Calculated properties

Formula  Symmetry  System  Theory  Remark  Result
a shorted capacitor of wurtzite Al0.67Sc0.33N (0001) between Mo(110) electrodes  -  8 cation planes thick, ordered alloy with zigzag chains of the rarer cation, bcc Mo strained to fit the film, abrupt single-domain model, polarized from bottom to top, with one N vacancy in the outermost layer at the bottom interface, one per 83 Å², neutral cell, planes counted from the interface that the polarization points away from  r²SCAN+rVV10  not checked against measurements  out-of-plane polar cation-anion offset in cation plane 7 0.52 Å; out-of-plane polar cation-anion offset in cation plane 8 0.55 Å
orthorhombic iridium monosilicide (IrSi)  Pnma, orthorhombic  V_Ir–P complex  PBEsol on rescaled r²SCAN geometries  not checked against measurements; the lowest interstitial has a host atom off its site, which may take a high barrier to reach; in the undisturbed crystal it would dissolve less, bind to vacancies more strongly and perhaps move faster  log10 of the vacancies per host atom needed to trap half of the P (100 °C) -26.1; log10 of the vacancies per host atom needed to trap half of the P (400 °C) -14.4; log10 of the vacancies per host atom needed to trap half of the P (800 °C) -8.9
Mg/Ti co-substituted wurtzite AlN with cation-site fractions of 16.7% Mg and 16.7% Ti  -  biaxially strained (+2%) (0001) film, single Al32Mg8Ti8N48 SQS, coherent polarization reversal through the layered hexagonal phase  r²SCAN+rVV10  this method missed its lab check; real films switch at far lower fields  intrinsic coercive field from the path's steepest slope (forward) 14.5 MV/cm; intrinsic coercive field from the path's steepest slope (backward) 14.1 MV/cm
[In(C2H3N3)2(OH)(H2O)3]²⁺(aq)  -  octahedral, singlet, ligand bound by 2 ring N, protonated at ring N ×2; ligand, in any protonation state: 1,2,4-triazole  B3LYP-D4/C-PCM with 12 explicit outer waters  -  mean bond length from In to the ligand's ring N 2.236 Å; mean bond length from In to hydroxide 2.102 Å; mean bond length from In to water 2.256 Å; number of hydrogen bonds donated to the outer waters 8; number of hydrogen bonds accepted from the outer waters 5
sinoite (disilicon dinitride oxide)  -  vanadium-on-Si substitution, charge -1, spin 1, about C1 symmetry, nucleus: Si with 1 O at 1.64 Å and 3 N at 1.67 to 1.74 Å, 3.2 Å from the atom with the most spin  PBEsol on HSE06 geometries  the isotropic part lacks core polarization  isotropic ²⁹Si hyperfine coupling a -17.0 MHz; axial ²⁹Si hyperfine coupling b (A∥ = a + 2b) -0.81 MHz
amorphous Ga-Zn oxide (Ga:Zn = 1:1)  -  O atom (bonded to 2 Ga and 2 Zn at 1.91 to 2.25 Å), defect-free, quenched sample 8  r²SCAN  such values missed their lab check; a learned potential made the glass  quadrupole coupling C_Q of ¹⁷O 3.72 MHz; field-gradient asymmetry η 0.52
lone cobalt adatom on a pseudomorphic Cu monolayer film on Rh(111)  -  -  transition-state theory on RPBE with PBEsol's prefactor  not checked against measurements; the added element's arrangement is assumed; the prefactor is assumed, and may be tenfold off  rate per path of exchange with a surface atom (25 °C) 1100 s⁻¹; rate per path of exchange with a surface atom (100 °C) 83000 s⁻¹; rate per path of exchange with a surface atom (250 °C) 1.2e+07 s⁻¹; rate per path of exchange with a surface atom (400 °C) 1.9e+08 s⁻¹
gas-phase oxidative addition Rh(EtCp)(CO) + H2S → RhH(EtCp)(SH)(CO)  -  -  collision theory for hard spheres 5 Å across  not checked against measurements; no saddle was found, and the real rate may be far lower; may be far slower at low pressure  log10 of an upper bound on the rate constant in cm³ molecule⁻¹ s⁻¹ (100 °C, high-pressure limit) -9.4; log10 of an upper bound on the rate constant in cm³ molecule⁻¹ s⁻¹ (200 °C, high-pressure limit) -9.3; log10 of an upper bound on the rate constant in cm³ molecule⁻¹ s⁻¹ (300 °C, high-pressure limit) -9.3; log10 of an upper bound on the rate constant in cm³ molecule⁻¹ s⁻¹ (400 °C, high-pressure limit) -9.3
hydroxylated monoclinic HfO2(001), with 7.6 bridging OH per nm²  -  Cl atom (in Cl4Ta; bonded to Ta; one of 2 alike) of the adsorbed product of the step O-H* + TaCl5 → O-TaCl4* + HCl, coverage 0.95 per nm²  r²SCAN ΔSCF on r²SCAN+rVV10 geometries  not checked against measurements; the product may have lower forms  core-level Cl 2p3/2 binding-energy shift (relative to Cl bonded to Ta in gaseous TaCl5, a mean over 5 such atoms) -2.15 eV; initial-state part of the Cl 2p3/2 shift (relative to Cl bonded to Ta in gaseous TaCl5, a mean over 5 such atoms) -1.18 eV; final-state (screening) part of the Cl 2p3/2 shift (relative to Cl bonded to Ta in gaseous TaCl5, a mean over 5 such atoms) -0.97 eV
H-decorated MoS2 single layer, 8.6 H adatoms per nm²  -  reaction 1/2 H2(g) → H(surface), surface unit cell of 1.40 nm²  HSE06//r²SCAN+rVV10  not checked against measurements; a rebuilt layer, which a real surface needn't reach  mean reaction energy (from zero up to this coverage) 0.92 eV; mean reaction energy (from 5.7 per nm² up to this coverage) 0.62 eV
Zn+Ge co-substituted rocksalt AlN (cation-site fractions: 4.17% Zn, 4.17% Ge)  -  fully relaxed, single Al44Zn2Ge2N48 SQS  LDA  the same calculation in r2SCAN+rVV10 missed its lab check  energy relative to the wurtzite phase 265.2 meV per formula unit
4H-silicon carbide  P63mc, hexagonal  Ga-Sc pair (GaSi–ScSi), 4H polytype, charge -1, spin 1/2, on the hexagonal site of Si and the quasi-cubic site of Si, about Cs symmetry, nucleus: C with 4 Si at 1.87 to 1.90 Å, 2.82 Å from the atom with the most spin, mean of 2 alike  PBEsol on HSE06 geometries  -  isotropic ¹³C hyperfine coupling a 8.09 MHz; axial ¹³C hyperfine coupling b (A∥ = a + 2b) 5.85 MHz; net spin on the atom (in its Voronoi cell) 0.053 electrons
tetragonal ordered In0.5Al0.5P  P-4m2, tetragonal  Si interstitial defect (Si_i)  r²SCAN with HSE06 band edges  a lower state may be missing  transition level above valence band (+2/0) 1.18 eV; transition level below conduction band (+2/0) 1.09 eV
single V adatom on clean InP(110)  -  -  PBEsol  the same calculation in r2SCAN+rVV10 missed its lab check on barriers; the adatom is metastable, as it's lower once it enters or rearranges the surface; it may sink or react before it hops; it lies within the top layers, so is no ordinary adatom; assumes that the spin changes freely along the path; functionals disagree on its spin  hopping diffusion barrier in the easiest direction 1.099 eV
amorphous In-Zn oxide (In:Zn = 2:1)  -  O atom (of a hydroxyl; neighbours Zn at 1.91 Å (which has 4 O), In at 2.30 Å (6 O); H at 0.976 Å; 0.98 Å from the defect) at interstitial H (charge +1; as a hydroxyl; nearest metals Zn at 2.4 Å, In at 2.6 Å, In at 2.8 Å, In at 2.9 Å and In at 3.0 Å), 1 eV broadening, energy scale calibrated to ZnO's measured peak  r²SCAN with half a core hole  such values missed their lab check; a learned potential made the glass; the structure isn't a minimum in HSE06  onset of the O K-edge absorption (where the cross-section reaches 0.25 Mb) 533.07 eV; centroid of the O K-edge absorption (over 528 to 548 eV) 539.91 eV; peak energy of the O K-edge absorption (1st of 3 peaks) 535.6 eV; peak energy of the O K-edge absorption (2nd of 3 peaks) 537.8 eV; peak energy of the O K-edge absorption (3rd of 3 peaks) 540.6 eV
amorphous indium gallium oxide (1:5 In:Ga) with one O replaced by N  -  O site, originally CN = 3 with r(O–Ga) = 1.84, 1.85, 2.14 Å  HSE06  a learned potential made the glass; not checked against measurements, and a related check on crystals missed; one site in one model  transition level above valence band (+1/-1) 2.36 eV
cubic ruthenium monosilicide (RuSi)  Pm-3m, cubic  Ti-on-Si substitution (TiSi), rich limits from the elemental reference phases or the onset of spontaneous vacancy formation, neglecting secondary compound phases  optB86b-vdW on r²SCAN geometries  not checked against measurements  solution energy (Ru-rich, Ti from bulk Ti) -1.48 eV; solution energy (Si-rich, Ti from bulk Ti) -0.88 eV
third transition state in the aqueous oxidation of the Si-Ge bond of SiH2(OH)-GeH3 (a cluster model of SiGe) by H2O2 with F⁻  -  3 further explicit waters, etchant at 1 mol/L, its parts already together, multistep oxidation; at this point: Ge-O forms, Si-Ge breaks, O-O breaks and H transfer  ωB97M-V/SMD//B3LYP-D4  -  Si-Ge Wiberg bond order (bond to the leaving group) 0.62; intrinsic atomic orbital charge on the central Si 1.09 e; intrinsic atomic orbital charge on the leaving Ge 0.09 e
amorphous phase of In-Ga-Zn-O with 1:3:6 cation stoichiometry  -  O atom (bonded to 2 Ga and 1 Zn; 3.32 Å from the defect) at two interstitial H from a split H2 (charge 0; as one H on metal and a hydroxyl; the metals nearest to either H are Zn at 1.7 Å, Zn at 1.8 Å, Ga at 2.3 Å, Zn at 2.5 Å and In at 2.7 Å)  r²SCAN  such values missed their lab check; a learned potential made the glass  quadrupole coupling C_Q of ¹⁷O 5.43 MHz; field-gradient asymmetry η 0.66
amorphous InGaZnO4 with 6.9 OH per nm²  -  gain peak (mostly the rock of CH3 bonded to C) in the infrared difference spectrum (after less before, reacting groups only, field normal to the surface, 20 cm-1 line width) of the step O-H* + Si(OEt)4 → O-Si(OEt)3* + EtOH, 1.2 nm² cell  r²SCAN+rVV10  such values missed their lab check in r2SCAN+rVV10; one small patch, and a learned potential made the glass; the product may have lower forms  harmonic wavenumber 1185 cm-1
a-Hf0.5Zr0.5O2/a-SiO2 stack  -  O atom (bonded to 1 Si at 1.61 Å and 1 Zr at 1.94 Å with an angle of 136°; 2.8 Å from the defect's centre; 0.4 Å into the amorphous SiO2 from the interface) at an O vacancy (charge 0; 0.3 Å into the amorphous Hf0.5Zr0.5O2 from the interface) in a stack  HSE06 ΔSCF  atoms' shifts narrowly missed their lab check; one small model of the interface  core-level O 1s binding-energy shift (relative to the same atom without the defect) -0.14 eV
amorphous In-Ga-Zn oxide (In:Ga:Zn = 1:2:1)  -  O atom (bonded to 2 In and 1 Ga at 1.85 to 2.11 Å), defect-free, quenched sample 6  r²SCAN  such values missed their lab check; a learned potential made the glass  quadrupole coupling C_Q of ¹⁷O 3.65 MHz; field-gradient asymmetry η 0.20
β-Si3N4(0001) with 6.0 NH2 and 6.0 NH per nm²  -  band of the antisymmetric N-C stretch of CH3 bonded to N (one mode per cell) at the reacting site after the step N-Hf(NH2)(NMe2)2* + NH3 → N-Hf(NH2)2(NMe2)* + HNMe2 (earlier: Hf(NMe2)4 binds at N-H and loses NMe2 as HNMe2, then NH3 replaces the grafted group's NMe2 with NH2, releasing HNMe2), 1.5 nm² cell  r²SCAN+rVV10  the product may have lower forms  mean length of the stretching bonds 1.447 Å; Cartesian force constant between the bond's two atoms (along the bond) 20.3 eV/Å²
orthorhombic zirconium disilicide (ZrSi2)  Cmcm, orthorhombic  vacancy-mediated migration of Pt, Si-site substitution with a V_Si partner, c < a < b setting  r²SCAN  not checked against measurements; activation energies built on it missed their lab check  migration barrier (along [001]) 1.67 eV; upper bound on the migration barrier (within the (010) plane) 1.72 eV; upper bound on the migration barrier (in all three dimensions) 2.17 eV; top of the highest hop in which the guest moves (above the lowest guest-vacancy pair) 1.56 eV
a-Al2O3 with OH coverage of 7.2 nm⁻²  -  C atom (bonded to 3 H and N; one of 4 alike) of intact adsorbed Zr(NEtMe)4, coverage 0.45 × 10¹⁴ cm⁻²  r²SCAN ΔSCF on r²SCAN+rVV10 geometries  not checked against measurements; one small patch, and a learned potential made the glass; the surface is metastable, as it has a lower form; at best metastable, as a reacted form is lower; a bond of the surface opens  core-level C 1s binding-energy shift (relative to C bonded to 3 H and N in gaseous Zr(NEtMe)4, a mean over 4 such atoms) -0.27 eV; initial-state part of the C 1s shift (relative to C bonded to 3 H and N in gaseous Zr(NEtMe)4, a mean over 4 such atoms) 0.56 eV; final-state (screening) part of the C 1s shift (relative to C bonded to 3 H and N in gaseous Zr(NEtMe)4, a mean over 4 such atoms) -0.83 eV
monoclinic ZrO2  P21/c  Ni on Zr's site, charge -2, spin 1, about C1 symmetry, nucleus: Ni with 5 O at 1.98 to 2.27 Å, part of the defect and with the most spin  DD-PBE0 on HSE06 geometries  not checked against measurements; the sign means little, as η is near 1  quadrupole coupling eQVzz/h of ⁶¹Ni 8.52 MHz
MgO  Fm-3m  F on O's site next to Ti on Mg's site, charge +1, spin 1, about C4v symmetry, nucleus: O with 6 Mg at 2.08 to 2.15 Å, 3.62 Å from the atom with the most spin, mean of 4 alike  HSE06  -  principal ¹⁷O hyperfine value (smallest in size) 0.13 MHz; principal ¹⁷O hyperfine value (middle in size) 0.17 MHz; principal ¹⁷O hyperfine value (largest in size) -0.63 MHz; core-polarization part of the isotropic ¹⁷O hyperfine coupling 0.03 MHz
interstitial Re in amorphous Ti35Al15N50  -  geometry-optimized from the largest cavities, site average  PBEsol on r²SCAN geometries  not checked against measurements; a learned potential made the glass  solution energy (against bulk Re) 1.72 eV
hydroxylated hexagonal La2O3(0001) with a surface OH concentration of 10.0 × 10¹⁴ cm⁻²  -  O atom (in C4H10AlO; bonded to C and Al, and to La of the surface; accepting 2 H bonds from O) of the adsorbed product of the step O-H* + AlMe2(OiPr) → O-AlMe(OiPr)* + CH4, coverage 0.83 × 10¹⁴ cm⁻²  PBEsol ΔSCF on r²SCAN+rVV10 geometries  its lab check passed, but had no case like this; one of several forms of this termination; the surface is metastable, as it has a lower form; the product may have lower forms; a little less sure, as it converged slowly  core-level O 1s binding energy (from the vacuum level of the adsorbate-free surface, calibrated to one measured line) 535.12 eV
an extra Na atom in amorphous Ru46W28N26  -  relaxed from the largest voids, mean over sites  r²SCAN  not checked against measurements; a learned potential made the glass; the glass settled further at some sites  solution energy (against bulk Na) 0.46 eV
α-In2Se3-type single layer of AlInSe2Te whose five atomic planes run Se, Al, Te, In, Se from the bottom up  -  reaction coordinate s = path length over all atoms, coherent switching at fixed lattice starting with the fourfold metal below and sixfold above, polar form: fourfold metal below  r²SCAN+rVV10  not checked against measurements  height of the middle anion above the metals' mean at s = 0.38 Å 0.28 Å; height of the middle anion above the metals' mean at s = 0.77 Å 0.25 Å; height of the middle anion above the metals' mean at s = 1.17 Å 0.19 Å; height of the middle anion above the metals' mean at s = 1.55 Å 0.12 Å; height of the middle anion above the metals' mean at s = 1.94 Å 0.04 Å; height of the middle anion above the metals' mean at s = 2.33 Å -0.05 Å
the transition state of the gas-phase protolysis Ru(OH)F4 + H2O → Ru(OH)2F3 + HF  -  doublet path  ωB97X-D3(BJ)  spin-contaminated  H-F distance (forming bond) 1.10 Å; H-F Mayer bond order (forming bond) 0.57